{"formula": "hexagonal HfMoN2", "sg": "P-6m2", "xc": "PET-OMAD-S (machine-learned potential)", "frequency of the lowest Γ-point optical mode (negative values denote imaginary frequencies) [cm⁻¹]": 144.0}
{"formula": "B20 FeSi", "case": "(001) facet, slab thickness = 4.4 Å", "xc": "DFT-PBE", "remark": "doubtful", "IP [eV]": 4.59}
{"formula": "tetragonal SiHfO4", "sg": "P4/nbm", "case": "(100) facet, slab thickness = 7.5 Å", "xc": "HSE06@PBE", "calculated minimum direct band gap [eV]": 6.013}
{"formula": "Cd2SnO4", "sg": "Pbam", "case": "(010) surface, 5.0 Å film", "xc": "DFT-PBEsol", "surface energy γ [J m-2]": 0.94}
{"formula": "orthorhombic In2GaAsSb2", "sg": "Imm2", "case": "(010) facet, slab thickness = 6.6 Å", "xc": "HSE06+D3(BJ)", "electron affinity (EA) [eV]": 4.39}
{"formula": "tetragonal Sn3Si", "sg": "P-4m2", "xc": "GFN1-xTB (tight binding)", "highest zone-center phonon frequency of the computed cell [cm⁻¹]": 340.7, "ΔE_mix vs. Fd-3m Si and Fd-3m Sn [meV atom⁻¹]": 84.42}
{"formula": "trigonal Nb2W2S5Se3", "sg": "P3m1", "case": "neutral antisite Nb on the W sublattice (next to 3 S and 3 Se), 48 atoms per supercell", "xc": "DFT (LDA)", "remark": "doubtful", "electronic DOS in a window of about ±0.4 eV centered on the Fermi energy [states/eV per atom]": 0.449}
{"formula": "alpha-quartz-type BeF2", "case": "(0001) facet, slab thickness = 12.2 Å", "xc": "PBE0@PBE", "calculated minimum direct band gap [eV]": 10.20}
{"formula": "monoclinic TiMoGeSi3", "sg": "C2", "case": "(100) facet, slab thickness = 6.2 Å", "xc": "DFT-PBEsol", "electronic DOS in a window of about ±0.2 eV centered on the Fermi energy [states/eV per atom]": 0.685}
{"formula": "4H-SiC", "sg": "P63mc", "case": "(10-10) facet, hydrogen-terminated film, 10.7 Å thick", "xc": "DFT (LDA)", "IP [eV]": 4.95}
{"formula": "cubic InGa", "sg": "Pm-3m", "xc": "DFT (LDA)", "remark": "doubtful: it includes the strain energy of another functional's geometry", "ΔEf [eV atom⁻¹]": 0.07}
{"formula": "alpha-SnS", "sg": "Pnma", "case": "(110) facet, slab thickness = 5.7 Å", "xc": "MS2", "IP [eV]": 5.33, "measured": "SnS (Pnma): ionisation energy = 4.71 eV (single crystal, 300 K, XPS)"}
{"formula": "monoclinic MgZnSi2N4", "sg": "P21", "case": "neutral N-site vacancy (site 4 of 4), 32 atoms per supercell", "xc": "DFT-PBEsol", "total spin moment ms of the cell [μB]": 0.999, "largest local spin magnetic moment μ_spin [μB]": 0.137}
{"formula": "cubic Sn5Si3", "sg": "P-43m", "xc": "PET-OMAD-S (machine-learned potential)", "arithmetic mean of the Voigt and Reuss shear moduli [GPa]": 23.91, "E_VRH [GPa]": 62.09, "highest zone-center phonon frequency of the computed cell [cm⁻¹]": 323.4, "ΔE_mix vs. Fd-3m Si and Fd-3m Sn [meV atom⁻¹]": 128.0}
{"formula": "orthorhombic WReCo2P2", "sg": "Pmn21", "case": "(100) facet, slab thickness = 5.7 Å", "xc": "DFT-PBE", "work function [eV]": 4.85}
{"formula": "orthorhombic Ba2MgInGe2", "sg": "Pmm2", "case": "Mg-site Mn, 1 out of 4", "xc": "DFT-PBEsol", "ΔE_sub [eV]": 0.98}